Q: What does DFT (PBEsol) give for the (100) surface of BaMnAs2O8 (C2/m) (12.1 Å film) (remark: not the ground state)?
A: The conduction band minimum below the vacuum level is 6.14 eV.

Q: What does vdW-DF3-opt2 give for Ca2Rh3Zn (R-3m)?
A: The average DOS within approximately ±0.4 eV of the Fermi level is 0.878 states/eV per atom.

Q: What does DFT (r2SCAN) give for a tantalum-on-tin substitution in stannite-type Cu2CdSnSe4 (1 in every 4 substituted)?
A: The energy of substitution is 0.04 eV.

Task: estimate the DFT (r2SCAN) result for the (100) facet of ZrTiN (Pmmn) (9.5 Å thick film).
Answer: WF 2.89 eV

Q: What does rev-vdW-DF2 give for PdPtSi2S6 (Cm)?
A: The lowest photon energy hν with α ≥ 10 μm⁻¹ is 2.088 eV, the R(589 nm) is 32.12 %, the refractive index at 589 nm is 3.544, the k at 589 nm is 0.485, the refractive index at 193 nm is 2.147 and the k at 193 nm is 1.762.

Task: estimate the hybrid DFT (HSE06) result for a nanosheet of Pb2GeBr6 (P-31m) (2-layer slab).
Answer: me* 0.32 m0

Task: estimate the MVS result for the (110) facet of SrMgLaIn (P4mm) (13.9 Å thick film).
Answer: average DOS within approximately ±0.2 eV of the Fermi level 0.731 states/eV per atom

Q: What does PET-MAD-S 1.6 (machine-learned potential) give for the (001) facet of V3Ru (Cmcm) (8.4 Å thick film)?
A: The E_surf is 2.94 J m-2.

Q: What does DFT (r2SCAN) give for Nb2Mn3Rh (P6_3/mmc)?
A: The average DOS within approximately ±0.4 eV of the Fermi level is 1.009 states/eV per atom.

Q: What does hybrid DFT (HSE06) give for a bismuth-on-zinc substitution in defect chalcopyrite ZnGa2Se4 (1 in every 5 substituted)?
A: The energy of substitution is 3.11 eV.

Task: estimate the hybrid DFT (HSE06) result for the (001) surface of CeNbO4 (I41/a) (11.2 Å film).
Answer: magnetic moment 0.17 μ_B/atom

Q: What does DFT (r2SCAN) give for the (11-20) facet of BaAuSn (P-6m2) (7.3 Å thick film)?
A: The WF is 3.38 eV.

Task: estimate the DFT (PBEsol) result for Fe8Pt4NiPd (Amm2).
Answer: heat of formation -0.02 eV atom⁻¹

Q: What does DFT (r2SCAN) give for Si substituting for Ge (site 2 of 2) in SrGe3 (I4/mmm) (1 in 24)?
A: The average DOS within approximately ±0.4 eV of the Fermi level is 0.376 states/eV per atom.

Q: What does HSEsol give for a neutral vacancy on the silver sublattice (site 2 of 5) in Ag12InSn3 (P4/mmm) (32-atom supercell)?
A: The average DOS within approximately ±0.4 eV of the Fermi level is 0.297 states/eV per atom.

Task: estimate the DFT (PBEsol) result for the (100) facet of TaRh2Zn (I4/mmm) (10.2 Å thick film).
Answer: calculated band gap Eg 0.00 eV

Q: What does DFT (PBEsol) give for the (110) facet of CaLaAuZn (F-43m) (7.7 Å thick film)?
A: The WF is 3.01 eV.

Task: estimate the DFT (r2SCAN) result for a neutral gallium self-interstitial in Ga2Sn2Bi (I4/mmm) (25-atom supercell).
Answer: average DOS within approximately ±0.4 eV of the Fermi level 0.442 states/eV per atom

Task: estimate the DFT (PBEsol) result for ordered Mg0.25Hg0.75Se0.25Te0.75 (Pmm2).
Answer: heat of formation -0.35 eV atom⁻¹

Task: estimate the DFT (r2SCAN) result for MnAlSi (I4mm).
Answer: Hill shear modulus 153.7 GPa, isotropic Young's modulus in the Voigt–Reuss–Hill (VRH) scheme 362.4 GPa, second-order elastic constant C11 342.9 GPa, second-order elastic constant C12 110.2 GPa and second-order elastic constant C13 120.0 GPa

Task: estimate the hybrid DFT (HSE06) result for a neutral O interstitial in Ra2ScPtO6 (Fm-3m) (40-atom cell).
Answer: average DOS within approximately ±0.4 eV of the Fermi level 0.394 states/eV per atom

Task: estimate the hybrid DFT (HSE06) result for Cd substituting for Mg in MgHg2Zn2Se5 (I-4m2) (1 in 5).
Answer: energy of substitution 1.30 eV

Q: What does BEEF-vdW give for Pd7SnP2 (Fmmm)?
A: The calculated band gap Eg is 0.00 eV.

Q: What does DFT (r2SCAN) give for a lanthanum-on-neodymium substitution in NdBi2O4I (P4/mmm) (1 in every 4 substituted) (remark: doubtful: it includes the strain energy of another functional's geometry)?
A: The energy of substitution is -1.50 eV.